Within r2SCAN+DMFT at 600 K with a fixed double counting, NbCoPd₄ (space group P4/nmm, tetragonal) (double counting: fixed, bands: r2scan, kelvin: 600) is found to have a magnetic-ion contribution to the states at the poorer edge of the DMFT gap (0 if there is no gap or a wide band sets it) of 0.00 %.